Computed values

## normal-density amorphous SiO₂ generated by bond switching, one Kr atom, at the migration bottleneck of one glass model, inside a ring with 8 Si and 8 O members, centred 2.04 Å from the nearest atom before gas insertion, tightest contact 2.70 Å from guest Kr to host O
transition-state theory on r²SCAN+rVV10 results
remark: this method missed its lab check on average over such films; the glass is a bond-switching model; uncertain by an order of magnitude or more; this model of silica is too open, and so too permeable
log10 of the permeability in mol/(m s Pa) (that cell's, dilute gas, 25 °C): -42.9
log10 of the permeability in mol/(m s Pa) (that cell's, dilute gas, 200 °C): -32.3
log10 of the permeability in mol/(m s Pa) (that cell's, dilute gas, 400 °C): -26.9
log10 of the permeability in mol/(m s Pa) (that cell's, dilute gas, 900 °C): -21.5